Computed values

Ba7CoCu7O24Sr (R3m)
functional: HSE06 hybrid DFT
theoretical energy gap: 0.00 eV

F6Fr2IrNa (Fm-3m)
functional: HSE06 hybrid DFT
theoretical energy gap: 4.42 eV